Simulation summary

## wurtzite gallium(III) nitride in #186, pair made of a P-on-N substitution and a Mn-on-Ga substitution, charge +1, spin 3/2, about Cs symmetry, nucleus: Ga with 4 N at 1.93 to 1.98 Å, 3.28 Å from the atom with the most spin, mean of 2 alike
HSE06 hybrid DFT results
⁶⁹Ga quadrupolar coupling constant C_Q: 10.5 MHz
asymmetry parameter η: 0.59
net unpaired spin inside the atomic Voronoi polyhedron: 0.010 electrons
site-projected net spin of s character (PAW sphere): 0.005 electrons
N_p↑ − N_p↓ in the atom's PAW sphere: 0.007 electrons

## β-gallium(III) oxide, pair made of a vacancy on the O sublattice and a Zn-on-Ga substitution, charge 0, spin 1/2, on the O site with 3 Ga at a mean 1.91 Å and the Ga site with 6 O at a mean 2.00 Å, about C1 symmetry, nucleus: Ga with 5 O at 1.91 to 1.98 Å, 3.51 Å from the atom with the most spin
PBEsol on HSE06 geometries results
remark: this charge is never the stable one
⁶⁹Ga quadrupolar coupling constant C_Q: 30.0 MHz
net unpaired spin inside the atomic Voronoi polyhedron: 0.057 electrons